Computed values

Ir3 Rh1 Si4 Y2 (space group No. 115) by r2SCAN => Si 3p PDOS per atom integrated over occupied states 2.8, EF-referenced center of mass of the occupied Si 3p partial DOS -4.21 eV
Ga1 Ge3 Ni12 (space group No. 123) by r2SCAN => Ni 3d PDOS per atom integrated over occupied states 8.9, EF-referenced center of mass of the occupied Ni 3d partial DOS -2.01 eV, Ga 4s PDOS per atom integrated over occupied states 1.3, EF-referenced center of mass of the occupied Ga 4s partial DOS -7.42 eV, Ga 4p PDOS per atom integrated over occupied states 2.5, EF-referenced center of mass of the occupied Ga 4p partial DOS -4.38 eV
Ba2 Cu4 Zn5 (space group No. 12) by r2SCAN => Ba 5p PDOS per atom integrated over occupied states 6.0, EF-referenced center of mass of the occupied Ba 5p partial DOS -13.72 eV, Cu 3d PDOS per atom integrated over occupied states 9.8, EF-referenced center of mass of the occupied Cu 3d partial DOS -3.18 eV, Zn 3d PDOS per atom integrated over occupied states 10, EF-referenced center of mass of the occupied Zn 3d partial DOS -7.47 eV
Cl3 H6 N3 O1 Ru1 (space group No. 14) by r²SCAN+rVV10 => H 1s PDOS per atom integrated over occupied states 0.4, occupied H 1s band centre relative to the VBM -7.18 eV, Cl 3p PDOS per atom integrated over occupied states 5.5, occupied Cl 3p band centre relative to the VBM -2.04 eV
O3-type sodium thiochromite by r2SCAN => Cr 3d PDOS per atom integrated over occupied states 4.7, occupied Cr 3d band centre relative to the VBM -1.89 eV, S 3p PDOS per atom integrated over occupied states 4.9, occupied S 3p band centre relative to the VBM -2.55 eV
Li2 Np3 Se6 Tl1 (space group No. 12) by r²SCAN+rVV10 => Se 4p PDOS per atom integrated over occupied states 4.6, occupied Se 4p band centre relative to the VBM -3.08 eV
Ga1 Ni1 Pd14 (space group No. 38) by r2SCAN => Ga 4p PDOS per atom integrated over occupied states 2.1, EF-referenced center of mass of the occupied Ga 4p partial DOS -3.97 eV
Au1 Ga1 In2 (space group No. 160) by r2SCAN => Ga 4s PDOS per atom integrated over occupied states 1.4, EF-referenced center of mass of the occupied Ga 4s partial DOS -5.33 eV, Ga 4p PDOS per atom integrated over occupied states 1.8, EF-referenced center of mass of the occupied Ga 4p partial DOS -3.51 eV
Au1 Ga4 Sr1 (space group No. 63) by r2SCAN => Au 5d PDOS per atom integrated over occupied states 9.5, EF-referenced center of mass of the occupied Au 5d partial DOS -5.65 eV, Ga 4s PDOS per atom integrated over occupied states 1.3, EF-referenced center of mass of the occupied Ga 4s partial DOS -6.00 eV, Ga 4p PDOS per atom integrated over occupied states 2.2, EF-referenced center of mass of the occupied Ga 4p partial DOS -3.32 eV
C₁₆H₁₄N₂O₃ (space group No. 2) by r²SCAN+rVV10 => C 2p PDOS per atom integrated over occupied states 2.7, occupied C 2p band centre relative to the VBM -5.02 eV, H 1s PDOS per atom integrated over occupied states 0.7, occupied H 1s band centre relative to the VBM -5.78 eV, O 2p PDOS per atom integrated over occupied states 4.3, occupied O 2p band centre relative to the VBM -4.49 eV
Na2BaMn(PO4)2 (space group P-3m1) by r²SCAN+U => Ba 5p PDOS per atom integrated over occupied states 5.9, occupied Ba 5p band centre relative to the VBM -11.03 eV, Mn 3d PDOS per atom integrated over occupied states 5.2, occupied Mn 3d band centre relative to the VBM -1.79 eV, P 3p PDOS per atom integrated over occupied states 1.1, occupied P 3p band centre relative to the VBM -5.73 eV
CuAu2ZnGa (space group P21/m) by r2SCAN => Ga 4s PDOS per atom integrated over occupied states 1.4, EF-referenced center of mass of the occupied Ga 4s partial DOS -6.77 eV, Ga 4p PDOS per atom integrated over occupied states 2.6, EF-referenced center of mass of the occupied Ga 4p partial DOS -4.48 eV
Cu1 Fr2 Mn1 S4 (space group No. 70) by r²SCAN+rVV10 => Cu 3d PDOS per atom integrated over occupied states 9.5, occupied Cu 3d band centre relative to the VBM -2.59 eV, Mn 3d PDOS per atom integrated over occupied states 5.4, occupied Mn 3d band centre relative to the VBM -3.24 eV, S 3p PDOS per atom integrated over occupied states 4.8, occupied S 3p band centre relative to the VBM -2.82 eV
C₁₄H₁₀N₄S₂ (space group No. 14) by r²SCAN+rVV10 => S 3p PDOS per atom integrated over occupied states 3.8, occupied S 3p band centre relative to the VBM -4.26 eV
PdTeBrCl (space group P-1) by r²SCAN+rVV10 => Br 4p PDOS per atom integrated over occupied states 5.3, occupied Br 4p band centre relative to the VBM -2.66 eV, Cl 3p PDOS per atom integrated over occupied states 5.4, occupied Cl 3p band centre relative to the VBM -2.68 eV
Mg3 Pt4 Ta1 (space group No. 123) by r2SCAN => Ta 5d PDOS per atom integrated over occupied states 4.0, EF-referenced center of mass of the occupied Ta 5d partial DOS -2.91 eV, Pt 5d PDOS per atom integrated over occupied states 9.2, EF-referenced center of mass of the occupied Pt 5d partial DOS -3.60 eV